crystal & space group & functional & remark & magnetic moment [μB per atom] \\
\hline
PtYSi & Pnma, no. 62 & r²SCAN+rVV10 & - & 0.0 \\
Co3IrBe4 & Cmmm & DFT (PBE) & - & 0.2 \\
scandium phosphate & P6$_4$22, no. 181 & DFT (r2SCAN) & - & 0.0 \\
ZnNi$_4$Mn$_2$ & P2/m, no. 10 & DFT (r2SCAN) & - & 1.1 \\
Li$_3$B$_2$Cl$_9$ & P2$_1$, no. 4 & r²SCAN+rVV10 & - & 0.0 \\
cubic perovskite lanthanum aluminate & - & DFT (r2SCAN) & - & 0.0 \\
AlGdK$_2$Te$_4$ & I$\bar{4}$2m, no. 121 & DFT (r2SCAN) & - & 0.9 \\
MoNbBC & Cmcm, no. 63 & DFT (PBE) & - & 0.0 \\
IrCoEuAs$_2$ & I$\bar{4}$m2, no. 119 & DFT (r2SCAN) & - & 0.0 \\
ordered Lu$_2$W$_{1.5}$Mo$_{1.5}$O$_{12}$ & C2, no. 5 & DFT (r2SCAN) & - & 0.0 \\
hexagonal LaCl3 & P63/m & DFT (r2SCAN) & - & 0.0 \\
SnGaRbTe$_4$ & I222, no. 23 & r²SCAN+rVV10 & - & 0.0 \\
NpTh$_2$Si$_2$ & P4/mbm, no. 127 & DFT (r2SCAN) & - & 0.0 \\
AlMnBi$_2$O$_6$ & Pc, no. 7 & r²SCAN+U+rVV10 & the magnetic order is undecided & 0.4 \\
ordered Ba$_{0.5}$Sr$_{0.5}$PtO$_3$ & P3m1, no. 156 & DFT (r2SCAN) & - & 0.0 \\
MgLu$_2$Ge$_2$ & P4/mbm, no. 127 & DFT (r2SCAN) & - & 0.0 \\